DFT results

S-on-O substitution near the interface between an amorphous HfO2 overlayer and a MoS2 monolayer (a-HfO2 side, 1.4 Å from interface 2, site with 4 Hf nearest neighbors) was studied in HISS (remark: one site in one model; includes a wider rearrangement of the stack; not converged with the cell's size; the same calculation in HSE06 missed its lab check), where its transition level above valence band of monolayer MoS2 (+2/0) equals 1.63 eV.

Within HISS, interstitial H near the interface of amorphous Al2O3 on monolayer MoS2 (0.4 Å into the monolayer MoS2 from interface 1, bonded to 1 O at charge +1, bonded to 1 S at charge -1) (remark: one site in one model; one charge is only metastable; its depth differs with its charge; the same calculation in HSE06 missed its lab check) is found to have a transition level above valence band of monolayer MoS2 (+1/-1) of 2.97 eV.